First-principles data

With GGA-PBE, we obtain for Sr2NF (R-3m) a volume per atom of 19.4 Å³ per atom. With DFT-LDA, we obtain for monoclinic ordered Mg0.375Zn0.5Cd0.125S (No. 6) a volume per atom of 20.5 Å³ per atom. Calculations on Fe3Ni3Au2 (P2/m) with DFT-LDA yield a volume per atom of 12.2 Å³ per atom. Calculations on tetragonal ordered Zn0.5Hg0.5Te (No. 115) with MACE-MPA-0 (machine-learned potential) yield a volume per atom of 33.3 Å³ per atom.